{"compound": "the reaction AlF2I* → AlFI* + F* on Al-terminated γ-TiAl(110)", "method": "rev-vdW-DF2", "Al-F distance in the transition state (breaking bond) [Å]": 3.25, "magnitude of the transition state's imaginary frequency (rigid slab) [cm-1]": 116, "net Bader charge on the adsorbate in the transition state [e]": -1.68, "zero-point correction to the forward barrier [eV]": -0.02}